First-principles data

a-Si₃N₄ surface bearing 4.3 NH₂ groups and 4.3 NH groups per nm², reaction APTES → SiC9H23NO3* (in which the surface's N-Si bond parts; APTES = (3-aminopropyl)triethoxysilane), 1.16 nm² surface unit cell, gas-phase pressure of 10 Pa / transition-state theory on HSE06-D3(BJ)//r2SCAN+rVV10 (remark: r2SCAN+rVV10 missed its lab check on sticking probabilities; crowded by its periodic images; its edge-sharing tetrahedra may be unusually reactive; one patch of a glass that a learned potential made; the slab has a lower form; with estimated vibrations) / Arrhenius activation energy of the reaction from the adsorbed state at 250 °C: 1.54 eV / log10 k_fwd (k_fwd in s⁻¹, adsorbed reactant) at 250 °C: -0.4 / log₁₀ of the forward reaction rate per surface site (s⁻¹) at 250 °C, back reaction ignored: -4.1
monoclinic ZrO₂(1̄11), hydroxylated (4.5 bridging OH per nm²), reaction C6H6N* + H2O → aniline + OH* at a full inhibitor layer of aniline (bound by aniline + OH* → C6H6N* + H2O; 2.3 per nm²), 1.33 nm² surface unit cell, gas-phase pressure of 10 Pa / transition-state theory on r2SCAN+rVV10 (remark: this method missed its lab check on layers' densities and losses) / Arrhenius activation energy of the reaction from the adsorbed state at 250 °C: 0.34 eV / log10 A (s⁻¹), reaction from the adsorbed state, 250 °C: 12.8 / log10 k_fwd (k_fwd in s⁻¹, adsorbed reactant) at 250 °C: 9.6 / log10 of the reverse rate constant in s⁻¹ at 250 °C: 9.1 / Arrhenius activation energy for desorption of the gaseous product at 250 °C: 1.13 eV / lg(A/s⁻¹), desorption of the gaseous product, T = 250 °C: 18.4
a-TiO₂ with an OH site density of 4.1 sites/nm², reaction MoO2(acac)2 → MoO2(acac)* + acac* (MoO2(acac)2 = bis(acetylacetonato)dioxomolybdenum), 1.46 nm² surface unit cell, gas-phase pressure of 10 Pa / transition-state theory on optB88-vdW//r2SCAN+rVV10 (remark: r2SCAN+rVV10 missed its lab check on sticking probabilities; a higher saddle may lie on the way; a lower, reacted state exists; an unconfirmed saddle; an upper limit; one patch of a glass that a learned potential made) / Arrhenius activation energy of the reaction from the adsorbed state at 250 °C: 0.62 eV / log10 k_fwd (k_fwd in s⁻¹, adsorbed reactant) at 250 °C: 6.1 / log10 of the reverse rate constant in s⁻¹ at 250 °C: 4.5 / log₁₀ of the forward reaction rate per surface site (s⁻¹) at 250 °C, back reaction ignored: 4.1
clean (110) surface of molybdenum, reaction Mo(NtBu)2(NMe2)2 → Mo(NtBu)2(NMe2)* + NMe2* (Mo(NtBu)2(NMe2)2 = bis(tert-butylimido)bis(dimethylamido)molybdenum) at a full inhibitor layer of acetylacetone (enol) (bound by Hacac → C5H7O2* + ½ H2; 3.3 per nm²), less one molecule per cell,, 1.54 nm² surface unit cell, gas-phase pressure of 10 Pa / transition-state theory on optB88-vdW//r2SCAN+rVV10 (remark: not checked against measurements; with estimated vibrations) / Arrhenius activation energy of the reaction from the adsorbed state at 250 °C: 1.71 eV / log10 k_fwd (k_fwd in s⁻¹, adsorbed reactant) at 250 °C: -8.0 / log₁₀ of the forward reaction rate per surface site (s⁻¹) at 250 °C, back reaction ignored: -13.7
clean (110) surface of tungsten, reaction HfCl4 → HfCl3* + Cl* at a full inhibitor layer of pyridine (bound by pyridine → C5H4N* + ½ H2; 4.7 per nm²), less one molecule per cell,, 1.48 nm² surface unit cell, gas-phase pressure of 10 Pa / transition-state theory on r2SCAN+rVV10 (remark: not checked against measurements; a higher saddle may lie on the way; the inhibitors move aside, over an unknown barrier; with estimated vibrations) / Arrhenius activation energy of the reaction from the adsorbed state at 250 °C: 1.95 eV / log10 A (s⁻¹), reaction from the adsorbed state, 250 °C: 13.1 / log10 k_fwd (k_fwd in s⁻¹, adsorbed reactant) at 250 °C: -5.6 / log10 of the reverse rate constant in s⁻¹ at 250 °C: 9.8 / log₁₀ of the forward reaction rate per surface site (s⁻¹) at 250 °C, back reaction ignored: -5.6
SiOCH model surface of methylated a-SiO₂ (2.8 Si-CH₃/nm², 1.4 OH/nm²), reaction C4H10O3P* + H2 → BuPO3H2 + H* at a full inhibitor layer of butylphosphonic acid (bound by BuPO3H2 + OH* → PC4H10O3* + H2O; 0.7 per nm²), 1.45 nm² surface unit cell, gas-phase pressure of 10 Pa / transition-state theory on HSE06-D3(BJ)//r2SCAN+rVV10 (remark: r2SCAN+rVV10 missed its lab check on layers' densities and losses; one patch of a glass that a learned potential made; the slab may have a lower form) / Arrhenius activation energy of the reaction from the adsorbed state at 250 °C: 1.65 eV / log10 k_fwd (k_fwd in s⁻¹, adsorbed reactant) at 250 °C: -5.5 / log10 of the reverse rate constant in s⁻¹ at 250 °C: 6.2 / Arrhenius activation energy for desorption of the gaseous product at 250 °C: 0.62 eV / log10 k in s⁻¹ for the product desorption step at 250 °C: 12.2 / log10 of the reactive sticking coefficient at 250 °C: -18.6
amorphous Al2O3 with 7.2 OH per nm², reaction O-H* + MoOF4 → O-MoOF3* + HF at a full inhibitor layer of bis(dimethylamino)dimethylsilane (bound by SiMe2(NMe2)2 + H* → SiC4H12N* + C2H7N; 1.8 per nm²), 1.11 nm² cell, gas at 10 Pa / transition-state theory on r2SCAN+rVV10 (remark: not checked against measurements; a higher saddle may lie on the way; one patch of a glass that a learned potential made; the slab has a lower form; with estimated vibrations) / Arrhenius activation energy of the reaction from the adsorbed state at 400 °C: 0.48 eV / log10 A (s⁻¹), reaction from the adsorbed state, 400 °C: 13.2 / log10 k_fwd (k_fwd in s⁻¹, adsorbed reactant) at 400 °C: 9.7 / log10 of the reverse rate constant in s⁻¹ at 400 °C: 10.5 / log10 of the reactive sticking coefficient at 400 °C: 0.0
a-HfO₂ with an OH site density of 6.7 sites/nm², reaction [C4H9N]H* + HfCp(NMe2)3 → [C4H9N]Hf(C5H5)(NMe2)2* + HNMe2 (HfCp(NMe2)3 = (cyclopentadienyl)tris(dimethylamido)hafnium) at a full inhibitor layer of butylamine (bound by BuNH2 + OH* → C4H10N* + H2O; 4.2 per nm²), 1.19 nm² surface unit cell, gas-phase pressure of 10 Pa / transition-state theory on optB88-vdW//r2SCAN+rVV10 (remark: not checked against measurements; a higher saddle may lie on the way; one patch of a glass that a learned potential made; with estimated vibrations) / Arrhenius activation energy of the reaction from the adsorbed state at 250 °C: 3.02 eV / log10 k_fwd (k_fwd in s⁻¹, adsorbed reactant) at 250 °C: -21.0 / log10 of the reverse rate constant in s⁻¹ at 250 °C: 7.9 / log10 of the reactive sticking coefficient at 250 °C: -30.4
clean (111) surface of platinum, reaction Ru(tmm)(CO)3 → Ru(tmm)(CO)2* + CO* (Ru(tmm)(CO)3 = tricarbonyl(trimethylenemethane)ruthenium) at a full inhibitor layer of bis(dimethylamino)dimethylsilane (bound by SiMe2(NMe2)2 → SiC6H17N2* + ½ H2; 1.2 per nm²), less one molecule per cell,, 1.67 nm² surface unit cell, gas-phase pressure of 10 Pa / transition-state theory on optB88-vdW//r2SCAN+rVV10 (remark: not checked against measurements; with estimated vibrations) / Arrhenius activation energy of the reaction from the adsorbed state at 250 °C: 0.35 eV / log10 k_fwd (k_fwd in s⁻¹, adsorbed reactant) at 250 °C: 9.7 / log10 of the reverse rate constant in s⁻¹ at 250 °C: 7.4 / log₁₀ of the forward reaction rate per surface site (s⁻¹) at 250 °C, back reaction ignored: 4.2
clean (0001) surface of ruthenium, reaction Ru(chd)(CO)3 → Ru(chd)(CO)3* (between the inhibitors; Ru(chd)(CO)3 = tricarbonyl(1,3-cyclohexadiene)ruthenium) at a full inhibitor layer of pyridine (bound by pyridine → pyridine*; 2.5 per nm²), 1.57 nm² surface unit cell, gas-phase pressure of 10 Pa / transition-state theory on rev-vdW-DF2//r2SCAN+rVV10 (remark: not checked against measurements; from a constrained structure, not a true saddle; the inhibitors move aside, over an unknown barrier; the top may be a constrained point on the way into the layer; with estimated vibrations) / Arrhenius activation energy of the reaction from the adsorbed state at 250 °C: 1.28 eV / log10 k_fwd (k_fwd in s⁻¹, adsorbed reactant) at 250 °C: -1.7 / log10 of the reverse rate constant in s⁻¹ at 250 °C: -14.7 / log10 of the reactive sticking coefficient at 250 °C: -15.4
Cl-terminated Si₀.₅Ge₀.₅(100)-(2×1) (one Cl per dimer atom), reaction Cl* + AsH3 → AsH2* + HCl, 1.22 nm² surface unit cell, gas-phase pressure of 10 Pa / transition-state theory on HSE06-D3(BJ)//r2SCAN+rVV10 (remark: r2SCAN+rVV10 missed its lab check on sticking probabilities; one random arrangement of the alloy) / Arrhenius activation energy of the reaction from the adsorbed state at 250 °C: 0.85 eV / log10 k_fwd (k_fwd in s⁻¹, adsorbed reactant) at 250 °C: 2.7 / log10 of the reverse rate constant in s⁻¹ at 250 °C: 7.9 / log10 of the reactive sticking coefficient at 250 °C: -10.2
TiN (100), bare, reaction Ru(PhEt)(Et-chd) → Ru(PhEt)* + Et-chd* (Ru(PhEt)(Et-chd) = (1-ethyl-1,4-cyclohexadiene)(ethylbenzene)ruthenium) at a full inhibitor layer of aniline (bound by aniline → C6H6N* + ½ H2; 4.5 per nm²), 1.78 nm² surface unit cell, gas-phase pressure of 10 Pa / transition-state theory on rev-vdW-DF2//r2SCAN+rVV10 (remark: not checked against measurements; a structure isn't fully relaxed; a surface atom is drawn up, over an unknown barrier; from a constrained structure, not a true saddle; its electronic state is in doubt; with estimated vibrations) / Arrhenius activation energy of the reaction from the adsorbed state at 250 °C: 6.22 eV / log10 k_fwd (k_fwd in s⁻¹, adsorbed reactant) at 250 °C: -46.0 / log10 of the reactive sticking coefficient at 250 °C: -61.1